{"compound": "clean Pt(111) surface", "system": "reaction C2H5O* → C2H4O + H* at a full inhibitor layer of ethanol (bound by EtOH → C2H5O* + ½ H2; 4.2 per nm²), 1.67 nm² periodic slab model", "method": "transition-state theory on r2SCAN+rVV10", "remark": "this method missed its lab check on layers' densities and losses; other bonds change too", "log10(k_des/s⁻¹) of the gaseous product at 250 °C": 10.2}
{"compound": "gas-phase dissociation n-C3F7I⁻ → n-C3F7⁻ + I", "system": "parent molecule: heptafluoro-1-iodopropane", "method": "ωB97M-V//ωB97X-D3(BJ)", "remark": "not checked against measurements", "dissociation energy at 0 K [eV]": 1.56}
{"compound": "InP", "space_group": "F-43m", "system": "Si on In's site at the coherent twin boundary on (111), a rotation twin, charge +1, relative to its site in the bulk on the polar fault's lower-energy side", "method": "HSE06 on r2SCAN geometries (VASP)", "remark": "not checked against measurements; uncertain by about 0.005 eV from the potential step across the fault", "relative defect energy ΔE at a hexagonal (h) site 1.3 Å from the fault mid-plane towards the anion-polar face [eV]": 0.034, "E_site at d = 2.1 Å from the fault center (cation-face side, cubic layer) [eV]": -0.011}
{"compound": "polar orthorhombic (Pca21) Hf0.5Zr0.5O2 with Ga on 18.8% of the cation sites and compensating vacancies on 4.69% of the O sites", "system": "fully relaxed (zero stress), one Hf13Zr13Ga6O61 SQS realization, single ferroelectric domain, Voigt axes 1 ∥ long lattice vector and 3 ∥ P counted from fluorite", "method": "DFT-LDA", "remark": "not checked against measurements", "elastic constant C11 [GPa]": 306, "elastic constant C22 [GPa]": 341, "elastic constant C33 [GPa]": 331, "elastic constant C23 [GPa]": 120, "elastic constant C13 [GPa]": 103, "elastic constant C12 [GPa]": 132}
{"compound": "β-Si3N4(0001) with 6.0 NH2 and 6.0 NH per nm²", "system": "etch step (*N)SiF3 + HCOOH(g) → *NH + SiF3(OCHO)(g) (HCOOH breaking the last Si-N back bond; once the site has reacted with 2 HF), 1.50 nm² cell", "method": "transition-state theory on r2SCAN+rVV10", "remark": "this method missed its lab check on barriers", "log10 of the rate of passing over the activation barrier in s⁻¹ per available site, gas reactant at 1 Torr, 250 °C": -1.1, "log10 of the rate of passing over the activation barrier in s⁻¹ per available site, gas reactant at 1 Torr, 600 °C": -0.5, "log10 of the kinetic constant in s⁻¹ for the adsorbed molecule passing over the barrier at 25 °C": -3.1, "log10 of the kinetic constant in s⁻¹ for the adsorbed molecule passing over the barrier at 250 °C": 3.0, "log10 of the kinetic constant in s⁻¹ for the adsorbed molecule passing over the barrier at 600 °C": 6.2}
{"compound": "clean Cu(111) surface", "system": "methoxo(methyl)bis(methylcyclopentadienyl)hafnium adsorbed on a full inhibitor layer of butylphosphonic acid (bound by BuPO3H2 → PC4H10O3* + ½ H2; 5.4 per nm²), less one molecule per cell,, 10 Pa gas pressure, 1.48 nm² cell", "method": "transition-state theory on rev-vdW-DF2//r2SCAN+rVV10", "remark": "not checked against measurements; the reference layer relaxed to a lower form; with estimated vibrations", "lg θ_eq for molecular adsorption at 250 °C, with no reactions considered": -10.7}
{"compound": "InGaZnO4 (R3m) containing 3.1×10²¹ cm⁻³ of Si_Ga defects (25% of Ga sites)", "system": "ordered uncharged dopants in a crystal with separate gallium and zinc layers, r2SCAN-optimized lattice of the undoped material, spin-orbit effects ignored", "method": "HSE06 on r2SCAN geometries", "remark": "this method missed its lab check", "calculated carrier-induced bandgap shift at matched electron density (undoped host, uniform neutralising background) [eV]": -0.244, "increase in the absorption threshold energy on adding the same number of electrons to the undoped host in jellium [eV]": 1.878, "optical mass of the pristine host at the same free-electron density with compensating jellium [m₀]": 0.610, "bare plasma energy of the jellium-doped host at the same electron density [eV]": 2.63}
{"compound": "reaction Ru(C6H6)* + O* → Ru* + cyclo[CH(O)CHCHCHCHCH]* on Ru(0001)", "method": "rev-vdW-DF2", "remark": "this method puts whole depositions too far uphill", "reaction energy with each species adsorbed separately [eV]": 0.93}